DFT results

| compound | space group | functional | bulk modulus B [GPa] |
|---|---|---|---|
| CsCl-type CdTm | Pm-3m | HSE06 hybrid DFT | 63 |